Relaxed structures from a DFT study of Ge on Hf's site near the interface of monoclinic HfO2(001) on amorphous SiO2

They can include metastable forms and reference structures, such as a clean host or a free molecule. Learned potentials proposed many of the starting structures, and made any amorphous part.

A periodic cell (GeHf99O356Si78, charge +1, net moment 1 μB), relaxed in HSE06:
534
Lattice="11.5873 11.5557 0 -11.3424 11.5557 0 0 0 26.6217" pbc="T T T"
O 0.544 4.037 0.038
O 0.638 15.645 0.046
O -0.957 1.811 0.088
O 1.098 6.646 0.097
O -3.519 8.854 0.126
O 7.959 8.893 0.127
O -7.975 11.298 0.115
O 3.422 11.297 0.075
O -0.858 13.398 0.082
O 3.009 20.197 0.092
O 3.026 8.582 0.214
O -5.471 15.962 0.231
O 1.299 18.289 0.204
Ge 4.632 5.749 0.333
O 6.27 15.697 0.304
O 5.722 7.038 0.496
O 0.674 9.232 0.544
O -8.547 13.808 0.499
O 2.895 13.842 0.514
O 0.712 20.852 0.492
O -1.814 5.283 0.55
Hf -5.744 11.342 0.631
O -3.875 11.817 0.598
O 7.568 11.817 0.608
O -1.74 16.824 0.551
O -5.985 7.016 0.743
Hf 5.676 11.422 0.661
Hf 3.697 18.34 0.934
Hf -1.435 8.997 0.983
Hf -1.334 20.576 0.96
Hf 0.77 2.219 1.224
Hf -3.711 4.49 1.24
Hf 0.892 13.81 1.211
Hf -3.645 16.102 1.17
Hf 9.234 12.346 1.398
Hf -2.209 12.358 1.389
Hf 4.842 14.755 1.387
Hf -6.703 14.569 1.468
O 3.753 4.92 1.613
Hf 0.177 5.59 1.571
Hf -9.065 10.078 1.571
Hf 2.379 10.151 1.611
Hf 0.262 17.153 1.59
Hf -4.628 7.987 1.683
Hf 6.845 8.059 1.71
O -3.111 14.303 1.693
O -10.144 11.861 1.776
O 1.287 11.91 1.798
O 8.435 14.243 1.805
O 3.734 16.472 1.756
O -5.63 9.728 1.867
O 5.826 9.744 1.873
O -0.806 7.351 2.01
O -0.725 18.908 1.998
O -1.358 10.713 2.401
O 10.109 10.682 2.389
O -5.907 12.928 2.388
O 5.6 13.026 2.354
O -3.616 17.675 2.441
O 0.929 3.762 2.529
O -3.72 6.17 2.458
O 1.034 15.336 2.541
O -8.184 8.341 2.57
O 3.175 8.509 2.598
O -0.648 1.741 2.729
O 8.6 8.649 2.722
O -2.831 8.668 2.715
O -0.569 13.34 2.716
O -5.083 15.546 2.739
O -7.649 10.935 2.825
O 3.864 11.022 2.776
O 6.429 15.585 2.822
O 1.781 17.827 2.833
O 1.608 6.234 2.902
O -1.139 5.11 3.226
O -7.856 14.403 3.179
O 3.671 14.429 3.229
O -1 16.687 3.236
O 1.169 9.788 3.297
O 8.257 12.113 3.274
O -3.203 12.152 3.261
O 1.346 21.281 3.264
O 5.822 7.553 3.407
O -5.574 7.587 3.486
Hf 2.56 4.656 3.741
Hf -1.963 6.96 3.707
Hf 4.79 9.355 3.724
Hf -11.141 11.552 3.654
Hf 0.304 11.599 3.669
Hf -4.202 13.864 3.683
Hf 7.259 13.851 3.681
Hf 2.744 16.186 3.701
Hf -1.834 18.519 3.723
Hf -6.632 9.346 3.755
Hf 4.086 12.635 4.039
Hf 1.744 7.954 4.104
Hf -2.804 10.315 4.092
Hf 8.649 10.306 4.105
Hf -7.397 12.582 4.065
Hf 1.892 19.486 4.142
Hf -0.627 3.362 4.151
Hf -5.147 5.691 4.179
Hf -0.482 14.925 4.156
Hf -5.055 17.235 4.16
O 6.639 10.005 4.447
O -4.817 10.05 4.442
O -9.423 12.338 4.42
O 2.046 12.373 4.41
O -2.617 3.038 4.506
O 4.306 5.352 4.467
O -2.501 14.622 4.47
O 4.444 16.959 4.48
O -0.256 7.568 4.576
O -0.118 19.116 4.57
O 10.533 10.561 5.04
O -5.489 12.903 5.027
O 5.978 12.877 5.031
O 1.298 3.655 5.096
O -3.246 5.936 5.117
O 3.63 8.243 5.139
O -0.94 10.58 5.054
O 1.426 15.211 5.103
O -3.143 17.496 5.093
O -7.82 8.269 5.164
O -0.318 1.472 5.335
O 4.363 10.72 5.336
O -0.203 13.047 5.332
O -4.749 15.352 5.348
O 2.07 6.072 5.429
O -2.522 8.402 5.37
O -7.084 10.743 5.355
O 6.724 15.341 5.384
O 2.193 17.646 5.418
O -2.387 19.943 5.37
O 1.354 8.971 5.914
O -3.196 11.323 5.907
O 8.266 11.301 5.913
O -7.765 13.624 5.885
O 3.714 13.611 5.911
O 1.482 20.538 5.917
O -0.972 4.379 5.958
O -5.507 6.602 6.048
O 5.944 6.616 6.001
O -0.855 15.95 5.952
Hf 1.574 1.742 6.295
Hf -0.621 8.628 6.346
Hf -5.179 10.967 6.3
Hf 6.264 10.96 6.286
Hf 1.713 13.302 6.289
Hf -2.868 15.625 6.333
Hf -0.493 20.183 6.349
Hf -2.989 4.06 6.351
Hf 3.921 6.366 6.374
Hf 4.055 17.918 6.383
Hf 3.092 9.656 6.737
Hf -1.447 11.983 6.714
Hf 10.014 11.98 6.712
Hf -6.034 14.32 6.713
Hf 5.441 14.313 6.724
Hf 0.759 5.075 6.804
Hf -3.764 7.356 6.793
Hf -8.363 9.662 6.756
Hf 0.894 16.628 6.793
Hf -3.653 18.911 6.781
O 2.127 11.449 7.035
O -9.327 11.458 7.045
O 4.37 4.547 7.14
O -4.752 9.133 7.098
O 6.713 9.13 7.097
O -2.388 13.802 7.112
O 9.084 13.793 7.13
O 4.49 16.096 7.143
O -0.156 6.865 7.243
O -0.027 18.419 7.235
O -0.595 10.285 7.646
O -5.146 12.613 7.647
O -0.47 21.84 7.639
O 1.64 3.358 7.709
O 6.323 12.603 7.652
O 1.77 14.915 7.712
O -2.78 17.216 7.749
O -2.897 5.658 7.77
O -7.469 7.963 7.768
O 3.993 7.962 7.752
O 0.095 1.292 7.947
O -6.682 10.521 7.933
O 4.778 10.519 7.922
O 0.219 12.85 7.944
O 2.445 5.917 8.043
O -2.116 8.197 8.035
O -4.333 15.187 7.971
O 7.14 15.182 7.993
O 2.569 17.474 8.039
O -1.994 19.75 8.028
O 2.004 9.305 8.504
O -2.53 11.642 8.508
O 8.94 11.637 8.512
O -7.075 13.989 8.522
O 4.405 13.994 8.54
O 2.125 20.861 8.506
O -0.315 4.714 8.623
O -0.191 16.267 8.611
O -4.8 7.04 8.678
O 6.649 7.032 8.653
Hf -5.799 8.81 8.945
Hf 5.66 8.811 8.934
Hf -10.383 11.118 8.88
Hf 1.084 11.117 8.875
Hf -3.44 13.435 8.893
Hf 8.028 13.43 8.905
Hf 3.319 4.213 8.975
Hf 3.445 15.768 8.978
Hf -1.24 6.52 9.079
Hf -1.114 18.071 9.067
Hf -6.649 12.157 9.284
Hf 4.82 12.154 9.283
Hf 0.152 2.898 9.381
Hf -4.367 5.211 9.442
Hf -2.09 9.838 9.363
Hf 9.371 9.833 9.36
Hf 0.279 14.454 9.374
Hf -4.25 16.767 9.428
Hf 2.483 7.558 9.457
Hf 2.61 19.112 9.46
O -4.076 9.539 9.729
O 7.385 9.528 9.729
O -8.642 11.817 9.666
O 2.823 11.821 9.658
O -1.833 2.441 9.869
O 0.524 7.101 9.93
O -1.711 14 9.853
O -6.251 16.448 9.857
O 5.216 16.455 9.862
O 0.647 18.658 9.922
O -0.21 10.14 10.203
O -4.761 12.405 10.243
O 6.706 12.401 10.249
O -0.092 21.694 10.197
O 2.017 3.185 10.304
O 2.141 14.741 10.305
O -2.504 5.38 10.4
O -7.04 7.742 10.389
O 4.422 7.742 10.378
O -2.384 16.93 10.375
O 0.461 0.996 10.548
O -6.329 10.233 10.513
O 5.133 10.233 10.506
O 0.585 12.553 10.549
O -4.012 14.851 10.516
O 7.456 14.85 10.531
O 2.834 5.605 10.637
O 2.955 17.162 10.635
O -1.772 7.918 10.733
O -1.651 19.467 10.729
O 2.108 8.83 11.108
O -2.497 10.957 11.133
O 8.966 10.95 11.133
O -7.03 13.185 11.059
O 4.437 13.175 11.064
O 2.231 20.387 11.108
O -0.094 15.428 11.246
O -0.215 3.87 11.256
O -4.75 6.122 11.521
Hf -9.026 12.77 11.53
Hf 2.441 12.768 11.526
O -4.626 17.68 11.501
Hf -2.251 3.629 11.593
Hf 4.71 5.924 11.624
Hf -4.404 10.46 11.604
Hf 7.058 10.457 11.603
Hf -2.13 15.183 11.575
Hf 4.832 17.48 11.631
Hf 0.114 8.248 11.721
Hf 0.235 19.798 11.715
Hf -0.709 11.532 11.837
Hf 10.752 11.531 11.833
Hf -5.217 13.758 11.788
Hf 6.248 13.755 11.794
Hf -7.613 9.467 11.901
Hf 3.852 9.467 11.895
Hf 1.552 4.594 12.036
Hf 1.673 16.148 12.033
O -8.445 11.142 12.338
O 3.011 11.137 12.335
Hf -3.054 7.035 12.401
O -3.941 8.763 12.379
O 7.521 8.761 12.38
Hf -2.934 18.589 12.391
O -6.331 15.418 12.483
O 5.128 15.413 12.487
O 1.466 6.87 12.582
O 1.583 18.422 12.574
O -0.46 9.833 12.715
O -0.331 21.387 12.704
O 2.545 2.894 12.849
O -1.711 13.208 12.787
O 9.755 13.205 12.791
O 2.661 14.446 12.846
O -4.142 12.231 12.872
O 7.324 12.227 12.873
O -7.461 7.701 12.993
O 4.013 7.698 12.983
O -3.73 14.629 13.027
O 7.733 14.624 13.038
O -2.118 4.939 13.1
O -6.011 10.513 13.084
O 5.45 10.511 13.079
O -2 16.501 13.072
O -0.979 7.062 13.174
O -10.653 12.203 13.152
O 0.801 12.199 13.166
O -0.86 18.621 13.179
O 3.29 5.383 13.27
O 3.406 16.94 13.27
Si -7.342 14.674 13.543
Si 4.117 14.665 13.543
Si 2.727 6.877 13.589
O -6.56 13.163 13.592
O 4.898 13.156 13.596
Si -3.097 13.264 13.637
Si 8.368 13.258 13.641
O 0.585 16.327 13.647
Si 2.838 18.432 13.589
O 0.47 4.772 13.653
Si -0.878 5.577 13.947
Si -0.766 17.127 13.936
Si -6.308 11.617 14.232
Si 5.155 11.61 14.233
O 1.605 9.817 14.271
O 1.724 21.372 14.266
O -3.374 6.939 14.38
O -3.262 18.477 14.368
Si -10.641 11.275 14.467
Si 0.824 11.273 14.482
O 2.334 7.404 15.066
O -0.667 10.996 15.104
O 10.784 11.008 15.055
O -7.546 11.068 15.067
O 3.927 11.052 15.076
O -7.426 15.081 15.058
O 4.022 15.074 15.056
O 2.429 18.956 15.064
O -3.145 13.241 15.259
O 8.324 13.234 15.262
O -5.207 11.812 15.384
O 6.263 11.808 15.378
Si 1.631 8.79 15.537
O -0.949 16.905 15.533
Si 1.742 20.35 15.537
O -1.033 5.385 15.55
O -2.485 9.099 15.617
O 8.972 9.092 15.571
O -9.836 11.952 15.721
O 1.643 11.96 15.721
Si -3.224 7.65 15.801
Si -3.101 19.2 15.782
O 0.088 8.608 15.95
O 0.2 20.196 15.967
Si -0.983 21.319 16.015
Si -1.082 9.74 16.053
Si -4.444 12.94 16.234
Si 7.018 12.941 16.228
Si -8.564 11.123 16.3
Si 2.905 11.123 16.307
O -4.685 7.842 16.438
O 6.783 7.832 16.427
O 6.128 14.293 16.433
O -5.334 14.292 16.452
Si -6.726 15.137 16.499
Si 4.736 15.138 16.489
O -8.996 9.591 16.673
O 2.462 9.595 16.682
O 4.778 5.154 16.806
O 4.91 16.712 16.783
O -2.429 6.861 17.003
O -2.293 18.427 16.986
Si -1.192 5.833 17.094
Si -1.076 17.372 17.073
O 10.247 10.321 17.508
O -7.806 14.516 17.514
O 3.662 14.521 17.512
O 0.303 18.07 17.548
O 0.161 6.559 17.606
O -1.147 10.243 17.571
O -7.93 11.871 17.568
O 3.539 11.875 17.573
O -6.875 7.703 17.682
O 4.593 7.707 17.678
O -4.108 12.32 17.688
O 7.341 12.329 17.686
Si -5.365 8.309 17.807
Si 6.104 8.31 17.791
O -5.122 9.894 17.892
O 6.345 9.893 17.869
Si 4.345 17.697 17.942
Si 4.211 6.151 17.953
O 2.769 17.534 18.143
O -1.424 4.661 18.233
O 2.634 6.008 18.16
O -1.316 16.218 18.232
Si -8.255 13.24 18.375
Si 3.216 13.247 18.378
O 1.517 1.708 18.71
Si -4.396 11.078 18.717
Si 7.052 11.081 18.706
O 1.647 13.268 18.722
Si 1.21 6.367 18.81
Si 1.339 17.903 18.768
Si -1.358 10.562 19.125
Si 10.077 10.585 19.075
O -4.789 7.689 19.203
O 6.686 7.691 19.189
O 4.992 5.668 19.284
O 5.131 17.204 19.264
O -2.961 10.685 19.378
O 8.483 10.696 19.373
O -0.568 11.921 19.47
O 10.882 11.924 19.453
O 1.448 19.263 19.61
Si -0.735 4.366 19.703
O 0.672 5.168 19.748
O 1.328 7.707 19.685
O -7.345 13.274 19.692
O 4.129 13.29 19.691
Si -0.615 15.923 19.697
O 0.788 16.727 19.729
Si 0.402 1.459 19.86
O -5.471 11.4 19.878
O 5.969 11.384 19.86
Si 0.534 13.018 19.874
O -0.589 20.936 19.926
O -0.427 2.823 20.015
O -0.689 9.397 20.044
O -0.306 14.38 20.016
Si -5.301 6.426 20.068
Si 6.172 6.437 20.059
O -4.062 5.452 20.35
O -3.942 17.004 20.342
O -9.636 10.107 20.449
O 1.86 10.115 20.503
Si 0.856 20.459 20.487
Si 0.768 8.91 20.576
Si -6.508 12.327 20.683
Si 4.976 12.347 20.678
O -1.654 4.849 20.948
O -1.53 16.412 20.946
O -10.137 12.54 21.207
O 1.339 12.551 21.225
O -5.988 6.82 21.492
O 5.507 6.837 21.497
O -7.647 11.52 21.543
O -5.522 13.259 21.549
O 5.998 13.267 21.507
Si -3.118 4.998 21.576
Si -9.252 11.215 21.577
Si 2.247 11.245 21.609
O 3.846 11.557 21.56
Si -2.997 16.548 21.566
O 5.359 15.744 21.982
O -6.078 15.757 22.004
O 0.685 20.015 22.041
O 0.671 8.466 22.142
O -3.57 15.12 22.148
O 7.886 15.137 22.168
Si -5.072 14.543 22.38
Si 6.382 14.552 22.375
Si 5.053 5.708 22.553
Si 5.162 17.246 22.562
O -3.15 6.156 22.732
O -3.059 17.7 22.733
O 3.535 5.813 23.046
O -9.732 10.585 23.015
O 1.811 10.627 23.066
O 3.665 17.371 23.093
Si 0.882 20.868 23.396
Si 0.901 9.329 23.49
O -5.469 5.814 23.861
O -5.254 14.04 23.924
O 6.164 14.028 23.902
O -5.38 17.414 23.89
O -0.554 21.346 23.943
Si -4.069 6.564 24.015
Si -3.955 18.14 24.02
O -0.534 9.765 24.067
O 1.649 4.763 24.336
O -4.325 8.132 24.264
O 7.159 8.146 24.295
O -1.175 12.211 24.321
O 10.273 12.239 24.31
O -0.175 2.953 24.402
O -0.092 14.524 24.402
O 1.805 16.269 24.356
Si 3.184 5.117 24.46
O -3.084 10.333 24.487
O 8.29 10.406 24.48
Si 3.327 16.733 24.549
O -7.752 12.891 24.617
O 3.637 12.977 24.585
O 1.468 19.946 24.587
O 1.581 8.457 24.689
O -0.816 5.449 24.762
Si -1.572 10.718 24.825
Si 9.819 10.752 24.782
O -7.28 15.364 24.829
O -0.682 17.016 24.765
Si -6.522 13.941 24.894
Si 4.907 13.983 24.891
O 4.228 15.435 24.93
Si 0.305 4.347 25.069
Si 0.441 15.905 25.057
Si -0.352 1.584 25.193
Si -0.243 13.154 25.194
Si -4.133 9.381 25.28
Si 7.29 9.424 25.303
O -3.243 17.503 25.349
O -3.347 5.99 25.356
O 3.568 6.127 25.655
O -5.466 10.196 25.653
O 5.95 10.202 25.704
O -10.197 12.579 25.656
O 1.246 12.623 25.682
O 3.571 17.777 25.698
Si -1.798 6.191 25.803
Si -1.687 17.731 25.794
O -1.372 7.709 26.015
Si -8.579 12.587 25.98
Si 2.878 12.641 25.979
O -1.249 19.238 26.012
Si 1.519 19.763 26.183
Si 1.486 8.115 26.27
O -1.437 10.754 26.445
O 9.984 10.756 26.399
O -6.065 13.436 26.389
O 5.308 13.377 26.363
